First-principles data

Formula; Symmetry; System; Method; Remark; Result
PbSbAsO6; P312; -; SCAN; -; conduction-band effective mass 0.37 m0
GeSn3S6Te2; P3m1; -; DFT (LDA); -; calculated bandgap energy 0.00 eV
PtTi; C2/m; -; LDA (VWN); doubtful: it includes the strain energy of another functional's geometry; energy per atom referenced to the P213 structure -71.36 meV atom⁻¹
Ta4RuCo7; P2/m; +2.4% biaxial strain in the (001) plane; DFT-PBEsol; -; magnetization M 0.24 μ_B/atom